mBEEF gives substitutional Bi on the S site in chalcopyrite AlCuS2 (1-in-16 replacement) a net spin magnetisation per cell of 0.995 μB and a largest on-site spin moment of 0.247 μB.
DFT (PBEsol) gives substitutional Ge on the P site in monoclinic CaO8P2Ti [C2/m] (1-in-6 replacement) a net spin magnetisation per cell of 1 μB and a largest on-site spin moment of 0.424 μB.
r²SCAN+rVV10 predicts that substitutional Mn on the Zn site (site 2 of 3) in monoclinic Cd3HgTe7Zn3 [Cm] (1-in-9 replacement) has a net spin magnetisation per cell of 5 μB and a largest on-site spin moment of 4.491 μB.
r²SCAN+D3(BJ) predicts that substitutional Zr on the Bi site (site 4 of 5) in trigonal Bi5SbTe9 [P3m1] (1-in-15 replacement) (remark: doubtful: the moment doesn't fit the electron count, so bands are partly filled on this k-mesh) has a net spin magnetisation per cell of 0.875 μB and a largest on-site spin moment of 0.498 μB.